ordered In0.5Al0.5N (Pna2_1) / PET-OMAD-S (machine-learned potential) / mean atomic volume 12.7 Å³/atom
Hf3P2Se2S (Amm2) / DFT-PBE / mean atomic volume 20.4 Å³/atom